AgCuAl2 (P4/mmm), on the lattice of NiCuAl2 by LDA => calculated band gap 0.0 eV
LuAlO3 (P63/mmc) by RPBE => calculated band gap 3.7 eV